Simulation summary

According to r²SCAN, a Pb-on-In substitution in Sc3In2N5 [C2/m, no. 12] (1/6 substitution) has a substitutional energy of 2.8 eV. According to HSEsol, a (010) slab of TiGeO4 [Cmmm, no. 65] (slab thickness = 9.8 Å) has a calculated lowest direct bandgap of 2.257 eV. According to PBE+D3, a (100) slab of MgHg2Te3 [I-4m2, no. 119] (slab thickness = 4.6 Å) has an ionization potential of 5.3 eV. According to GGA-PBEsol, a neutral C antisite on the Si site (next to 4 Ge) in Si4CGe3 [Amm2, no. 38] (simulation box of 32 atoms) has an average DOS within approximately ±0.4 eV of the Fermi level of 0.126 states/eV per atom. According to LDA, a Fe-on-Cu substitution in AgCuAl6 [P4/mmm, no. 123] (1/4 substitution) has an average DOS within approximately ±0.4 eV of the Fermi level of 0.407 states/eV per atom. According to r²SCAN, a Ca-on-K substitution in K2MgH4 [I4/mmm, no. 139] (+3.6% biaxial strain in the (001) plane, 1/18 doping) (remark: doubtful) has a total spin magnetic moment of the cell of 0.000 μ_B and a maximum local spin moment of 0.000 μ_B. According to WC, the (100) surface of RuNiSi2 [P21] (4.6 Å film) (remark: doubtful: it includes the strain energy of another functional's geometry) has a surface energy γ of 2.6 J/m2. At the r2SCAN+SOC level, AuIn4 [I4/mmm, no. 139] shows an average DOS within approximately ±0.4 eV of the Fermi level of 0.397 states/eV per atom. At the GGA-PBEsol level, a (010) slab of cotunnite-type PbF2 (slab thickness = 7.7 Å) shows a calculated lowest direct bandgap of 4.355 eV. In the lab, bulk PbF2 (cubic, Fm-3m) shows a band gap of 5.0 eV. According to PET-MAD-S 1.6 (machine-learned potential), a two-dimensional crystal of Bi5SbSe9 has an enthalpy of formation of -0.4 eV per atom. According to PET-OMAD-S (machine-learned potential), a (100) slab of Hf3TiNb2N6 [C2/m, no. 12] (slab thickness = 6.7 Å) has a surface energy γ of 1.2 J/m2. At the r²SCAN level, a neutral native In interstitial in InAs (32-atom host supercell, As-rich regime) (remark: doubtful: it includes the strain energy of another functional's geometry) shows an E_f of 4.2 eV. According to GGA-PBEsol, a (11-20)-oriented slab of SrAlGe (≈11-Å-thick layer with the outermost Al substituted by Cu, indices in the ordered crystal's lattice basis) has a workfunction of 3.4 eV. At the r²SCAN level, YScAl2N4 [I-4m2, no. 119] (remark: doubtful: it includes the strain energy of another functional's geometry) shows an YSc3N4–YAl3N4 mixing energy (I4/mmm endmembers as reference) of 11.18 meV atom⁻¹. At the r2SCAN+rVV10 level, Ti2HfCN2 [Immm, no. 71] shows an average DOS within approximately ±0.2 eV of the Fermi level of 0.320 states/eV per atom. According to r²SCAN, a neutral vacant Mn site in spinel MnRh2O4 (simulation box of 28 atoms) (remark: doubtful) has a total spin magnetic moment of the cell of 6.901 μ_B. According to r²SCAN, a sheet of In3GaSe3Te has a calculated band gap of 2.0 eV. At the GGA-PBEsol level, Si substituting for B in Li3BS3 [Pnma] (1 in 4) shows a lattice constant a of 8.081 Å, a unit-cell parameter b of 10.03 Å, a unit-cell edge length c of 6.211 Å, a ⟨d_NN⟩ (dopant site, 3-fold coordination) of 2.133 Å and a ΔV/V (per-atom volumes) of 1.052 %. According to GGA-PBE, the (110) surface of TiHfCN [P4/mmm] (6.7 Å film) has an average DOS within approximately ±0.2 eV of the Fermi level of 0.320 states/eV per atom. According to PBE+D3(BJ), a two-dimensional crystal of 2H-CdI2 (2 ML) has an ionization potential of 6.2 eV. At the GGA-PBEsol level, a (100) slab of HfTiO4 [C2/m, no. 12] (slab thickness = 15.1 Å) shows a mean nearest-neighbour distance of 1.941 Å, an extent of the slab's atomic coordinates along the surface normal of 13.52 Å and a smallest interatomic separation of 1.876 Å. At the PBE+D3(BJ) level, a Hg-on-Al substitution (site 1 of 3) in LuAl3O6 [R3, no. 146] (1/12 substitution) (remark: doubtful: it includes the strain energy of another functional's geometry) shows a substitutional energy of 8.7 eV. At the GGA-PBEsol level, a (111) slab of vacancy-ordered double perovskite Rb2PdCl6 (slab thickness = 11.4 Å) shows a calculated band gap of 1.4 eV. According to GGA-PBE, GaAlPSb [R3m, no. 160] (remark: doubtful: the gap is so narrow that the bands may be inverted) has an effective mass of electrons of 0.14 m_e. According to LDA, a (10-10) slab of CoNi2Si6 [P-3m1, no. 164] (slab thickness = 13.1 Å) has an average DOS within approximately ±0.2 eV of the Fermi level of 0.280 states/eV per atom. At the SevenNet-0 (machine-learned potential) level, a (10-10) slab of Li5Al4 [P-3m1, no. 164] (slab thickness = 15.4 Å) shows a surface energy γ of 0.8 J/m2. According to HSE, a (110) slab of zinc-blende CdS (slab thickness = 16.7 Å) has an electron affinity of 4.3 eV. When CdS (P63mc) is measured, the electron affinity is 4.5 eV. According to GGA-PBEsol, RuRhAl2 [P4/mmm, no. 123] has a lattice constant a of 2.971 Å and a unit-cell edge length c of 5.952 Å. According to HSE06@PBE, a (100) slab of BaSrO4 [Pmn2_1, no. 31] (slab thickness = 7.6 Å) has a calculated band gap of 3.9 eV. According to PET-MAD-S 1.6 (machine-learned potential), a Bi-on-Sn substitution in SnSi7 [Amm2, no. 38] (1/4 substitution) has a substitutional energy of 0.9 eV. According to PBE+D3(BJ), HfTaSe4 [P2/m] has a mean atomic volume of 22 Å³ per atom. According to MACE-MPA-0+D3(BJ) (machine-learned potential), orthorhombic LiMgN has an enthalpy of formation of -0.8 eV per atom.